formula	space group	system	method	result
Mo5B3	I4/mcm	-	G₀W₀@r²SCAN	lifetime of electrons at 2 eV by G0W0 6.4 fs; inelastic mean free path of electrons at 2 eV by G0W0 1.7 nm; inelastic mean free path of electrons at 5 eV by G0W0 0.6 nm; lifetime of holes at 2 eV by G0W0 14.1 fs; inelastic mean free path of holes at 2 eV by G0W0 3.9 nm
tetragonal Co-Al compound Co7Al3	No. 123	start: r²SCAN	G₀W₀@r²SCAN	lifetime of electrons at 2 eV by G0W0 2.5 fs; inelastic mean free path of electrons at 2 eV by G0W0 1.6 nm; lifetime of holes at 2 eV by G0W0 4.2 fs; inelastic mean free path of holes at 2 eV by G0W0 0.6 nm; inelastic mean free path of electrons at 5 eV by G0W0 1.3 nm
Rb2Ag3In	Pmma	-	G₀W₀@r²SCAN	lifetime of electrons at 2 eV by G0W0 6.1 fs; inelastic mean free path of electrons at 2 eV by G0W0 2.8 nm; inelastic mean free path of electrons at 5 eV by G0W0 0.7 nm; lifetime of holes at 2 eV by G0W0 4.4 fs; inelastic mean free path of holes at 2 eV by G0W0 1.3 nm
orthorhombic Sc-Nb-Ru compound Sc5NbRu6	No. 71	-	G₀W₀@r²SCAN	lifetime of electrons at 2 eV by G0W0 13.8 fs; inelastic mean free path of electrons at 2 eV by G0W0 3.3 nm; inelastic mean free path of electrons at 5 eV by G0W0 0.9 nm; lifetime of holes at 2 eV by G0W0 4.8 fs; inelastic mean free path of holes at 2 eV by G0W0 0.9 nm
cubic zirconium nickel nitride (Zr4Ni2N)	No. 227	-	G₀W₀@r²SCAN	lifetime of electrons at 2 eV by G0W0 4.7 fs; inelastic mean free path of electrons at 2 eV by G0W0 1.5 nm; inelastic mean free path of electrons at 5 eV by G0W0 0.3 nm; lifetime of holes at 2 eV by G0W0 5.5 fs; inelastic mean free path of holes at 2 eV by G0W0 0.4 nm
SrAl4	I4/mmm	-	G₀W₀@r²SCAN	lifetime of electrons at 2 eV by G0W0 10.4 fs; inelastic mean free path of electrons at 2 eV by G0W0 8.0 nm; inelastic mean free path of electrons at 5 eV by G0W0 1.6 nm; lifetime of holes at 2 eV by G0W0 11.4 fs; inelastic mean free path of holes at 2 eV by G0W0 7.4 nm
orthorhombic Mo-Pt compound MoPt2	No. 71	-	G₀W₀@r²SCAN	lifetime of electrons at 2 eV by G0W0 4.8 fs; inelastic mean free path of electrons at 2 eV by G0W0 2.6 nm; inelastic mean free path of electrons at 5 eV by G0W0 1.6 nm; lifetime of holes at 2 eV by G0W0 9.0 fs; inelastic mean free path of holes at 2 eV by G0W0 3.2 nm
rock-salt VN	No. 225	-	G₀W₀@r²SCAN	lifetime of electrons at 2 eV by G0W0 2.31 fs; inelastic mean free path of electrons at 2 eV by G0W0 0.5 nm; inelastic mean free path of electrons at 5 eV by G0W0 0.3 nm; lifetime of holes at 2 eV by G0W0 1.3 fs; inelastic mean free path of holes at 2 eV by G0W0 0.8 nm
orthorhombic Ba-In-Bi compound Ba2In2Bi3	No. 63	start: r²SCAN	G₀W₀@r²SCAN	lifetime of electrons at 2 eV by G0W0 9.7 fs; inelastic mean free path of electrons at 2 eV by G0W0 3.7 nm; lifetime of holes at 2 eV by G0W0 4.5 fs; inelastic mean free path of holes at 2 eV by G0W0 1.6 nm; inelastic mean free path of electrons at 5 eV by G0W0 0.8 nm
orthorhombic Hf-Ga compound Hf2Ga3	No. 43	-	G₀W₀@r²SCAN	lifetime of electrons at 2 eV by G0W0 10.7 fs; inelastic mean free path of electrons at 2 eV by G0W0 3.7 nm; inelastic mean free path of electrons at 5 eV by G0W0 0.52 nm; lifetime of holes at 2 eV by G0W0 6.5 fs; inelastic mean free path of holes at 2 eV by G0W0 2.0 nm
Li3Ni4Cu	Pmna	-	G₀W₀@r²SCAN	lifetime of electrons at 2 eV by G0W0 5.1 fs; inelastic mean free path of electrons at 2 eV by G0W0 3.9 nm; inelastic mean free path of electrons at 5 eV by G0W0 1.35 nm; lifetime of holes at 2 eV by G0W0 1.7 fs; inelastic mean free path of holes at 2 eV by G0W0 0.2 nm
TlSe-type InGaTe2	I4/mcm	-	G₀W₀@r²SCAN	lifetime of electrons at 2 eV by G0W0 24.0 fs; inelastic mean free path of electrons at 2 eV by G0W0 14.8 nm; inelastic mean free path of electrons at 5 eV by G0W0 2.3 nm; lifetime of holes at 2 eV by G0W0 24.2 fs; inelastic mean free path of holes at 2 eV by G0W0 10.3 nm
tetragonal Fe-Pd compound FePd2	No. 141	start: r²SCAN	G₀W₀@r²SCAN	lifetime of electrons at 2 eV by G0W0 2.0 fs; inelastic mean free path of electrons at 2 eV by G0W0 1.2 nm; lifetime of holes at 2 eV by G0W0 4.9 fs; inelastic mean free path of holes at 2 eV by G0W0 0.9 nm; inelastic mean free path of electrons at 5 eV by G0W0 1.4 nm; ratio of majority to minority electrons' paths at 2 eV by G0W0 28.7
hexagonal Zr-Au-Ga compound ZrAuGa	No. 187	-	G₀W₀@r²SCAN	lifetime of electrons at 2 eV by G0W0 6.2 fs; inelastic mean free path of electrons at 2 eV by G0W0 1.7 nm; inelastic mean free path of electrons at 5 eV by G0W0 0.7 nm; lifetime of holes at 2 eV by G0W0 7.4 fs; inelastic mean free path of holes at 2 eV by G0W0 3.3 nm
PdAgTl	P63/mmc	-	G₀W₀@r²SCAN	lifetime of electrons at 2 eV by G0W0 14.4 fs; inelastic mean free path of electrons at 2 eV by G0W0 16.9 nm; inelastic mean free path of electrons at 5 eV by G0W0 3.4 nm; lifetime of holes at 2 eV by G0W0 14.4 fs; inelastic mean free path of holes at 2 eV by G0W0 2.5 nm
rhombohedral magnesium tin arsenide (MgSn2As2)	No. 166	-	G₀W₀@r²SCAN	lifetime of electrons at 2 eV by G0W0 8.6 fs; inelastic mean free path of electrons at 2 eV by G0W0 5.6 nm; inelastic mean free path of electrons at 5 eV by G0W0 2.0 nm; lifetime of holes at 2 eV by G0W0 13.5 fs; inelastic mean free path of holes at 2 eV by G0W0 8.9 nm